Simulation summary

DFT-r2SCAN predicts that V3MnNi8 (Fmmm) has a density of 8.41 g/cm³, an energy above competing phases of 45 meV/atom, a cohesive energy of 4.73 eV/atom and a states at Fermi level of 0.73 per eV per atom.
r²SCAN+rVV10 predicts that CaCrSb (P4/nmm) has a net magnetic moment of 0.00 μB/atom.
r²SCAN+rVV10 gives YBiHfO5 (P21/c) a density of 8.21 g/cm³, an energy above competing phases of 56 meV/atom and a cohesive energy of 6.54 eV/atom.
DFT-r2SCAN predicts that K2NaMg4Ga4NH2O2F24 (P1) has a density of 3.00 g/cm³ and a cohesive energy of 4.33 eV/atom.
DFT-r2SCAN gives Fe3Ir4Ga (P42/mmc) a calculated band gap of 0.00 eV.
DFT-r2SCAN gives FeRu3Al2 (P-3m1) a calculated band gap of 0.00 eV.
DFT-HSE06 predicts that Rb10MnGa9O20(OH)4 (P1) has a calculated band gap of 1.90 eV.
r²SCAN+rVV10 predicts that Ga2TiS5 (Pmma) (no spin) has a formation energy of -1.00 eV/atom.
DFT-HSE06 gives InOsO4 (P21/c) a calculated least direct gap of 2.08 eV.
DFT-r2SCAN gives ordered Hf0.5Zr0.5Fe2 (F-43m) a net magnetic moment of 1.21 μB/atom.
r²SCAN+rVV10 gives Er(OH)Se (Pnma) a density of 6.89 g/cm³ and an energy above competing phases of -3 meV/atom.
r²SCAN+U gives NiHf2O6 (P42/mnm) a calculated band gap of 0.39 eV.